Simulation summary

Q: What does rVV10 give for neutral Te on the Sb site (next to 2 Se and 4 Te) in a sheet of Sb2SeTe2 (20-atom cell, chemical potentials of the pure elements) (remark: doubtful: it includes the strain energy of another functional's geometry)?
A: The energy of formation is 1.1 eV.